DFT results

According to RPBE//rev-vdW-DF2, the reaction BH2F* → BHF* + H* on Ru(0001) (remark: a bond is so stretched that an adsorbate may be little more than its pieces; a reactant or product has no intact minimum) has an activation energy (E_a) relative to the adsorbed reactant state of 0.08 eV.
According to RPBE//rev-vdW-DF2, the reaction NH* → H* + N* on Mo(111) has an activation energy (E_a) relative to the adsorbed reactant state of 0.75 eV.